According to rev-vdW-DF2, the band of the Si-O stretch of OH bonded to Si (mixed with the bend of OH bonded to Si; motion of the slab's own bonds; 5 modes per cell) at the reacting site before the step O-H* + GaMe3 → O-GaMe2* + CH4 on alpha-cristobalite SiO2 (101) surface carrying 4.9 × 10¹⁴ single silanols/cm² (cell covering 1.6 square nanometres) (remark: such values missed their lab check in r2SCAN+rVV10) has a harmonic wavenumber (intensity-weighted mean) of 894 cm-1.